Simulation summary

When the TiC(311) surface (space group Fm3̄m) (15.7 Å slab, cut between atomic planes 0.65 Å apart, with C outermost on one side and Ti on the other, reconstructed in a cell of 5.30 × 6.12 Å at 107°) is calculated with DFT (r2SCAN) (remark: may depend on the slab's thickness; r2SCAN probably overstates the clean faces' magnetism), the work function (on the side cut with C outermost) is 3.99 eV and the work function (on the side cut with Ti outermost) is 3.27 eV.
We ran DFT (r2SCAN) on a Zn atom (bonded to 4 O; to 5 O without the defect; 3.46 Å from the defect) at an O vacancy (charge +2; the missing O was bonded to 2 In and 1 Zn; nearest metals In at 2.0 Å, In at 2.1 Å, Zn at 2.8 Å, Zn at 3.5 Å and Ga at 3.6 Å) in a-InGaZnO₄ (remark: not checked against measurements; a learned potential made the glass; includes a lasting rearrangement of the glass; without the cell's charged background, about 0.2 eV higher per unit of positive charge; with the core hole its sign may differ) and found that its initial-state Zn 1s binding-energy shift (relative to its element's mean in the defect-free film) is -0.54 eV and its initial-state Zn 1s binding-energy shift (relative to the same atom without the defect) is 0.63 eV.
We ran transition-state theory with Eckart tunneling on ωB97M-V//ωB97X-D3(BJ) on the gas-phase oxidative addition of H₂ to RhCl(CO)₂ to form RhH₂Cl(CO)₂ (remark: this method missed its lab check on rates; overstated, as the saddle lies below the reactants; may be far slower at low pressure) and found that its log10 of the reaction probability per collision (100 °C, high-pressure limit) is 0.0, its log10 of the reaction probability per collision (200 °C, high-pressure limit) is -0.2, its log10 of the reaction probability per collision (300 °C, high-pressure limit) is -0.6 and its log10 of the reaction probability per collision (400 °C, high-pressure limit) is -1.0.
We ran rev-vdW-DF2 on substitutional In at the Si site 3.0 Å below the Co/Si-terminated CoSi(100) surface and found that its height of In above the clean surface's top atoms is -2.88 Å, its displacement of In from the lattice site is 0.11 Å, its distance from In to the nearest Co is 2.45 Å, its distance from In to the nearest Si is 2.73 Å, its Bader charge of In is 0.44 e and its largest displacement of a host atom is 0.30 Å.
We ran DFT-PBEsol on Al3 cluster adsorbed on the bare theta-TaN(0001) surface with Ta termination (lowest flat-lying form) and found that its shortest Al-Al distance within the cluster is 2.68 Å, its shortest distance to a surface Ta atom is 2.73 Å, its net Bader charge on the cluster is 0.12 e, its net Hirshfeld spin moment on the cluster is 0.0 μB and its adhesion energy against the free cluster frozen in this shape (positive if bound) is 9.14 eV.
When the reaction NiO(EtCp)* → NiO* + (EtCp)* on Ni(111) is calculated with r2SCAN+rVV10//rev-vdW-DF2 (remark: the same calculation in rev-vdW-DF2 missed its lab check; the saddle has no imaginary mode on a rigid slab; close to its periodic image, so may depend on the cell's size; DFT didn't follow the whole path), the activation barrier from the adsorbed reactant is 0.77 eV.
When gaseous [B(SiH3)3]2 is calculated with PBE0-D3(BJ), the shortest B-Si distance (centre to ligand) is 1.950 Å, the longest B-Si distance (centre to ligand) is 2.080 Å, the intrinsic atomic orbital charge on the central B is -0.73 e, the Bader charge on the central B is -0.97 e and the distance between the two central atoms is 1.859 Å.
We ran ωB97M-V//ωB97X-D3(BJ) on the gas-phase ion-pair formation e⁻ + Mo(MeCp)(CO)2(NO) → Mo(MeCp)(CO)(NO)⁻ + CO⁺ + e⁻ (remark: not checked against measurements) and found that its thermochemical threshold energy at 0 K is 14.79 eV.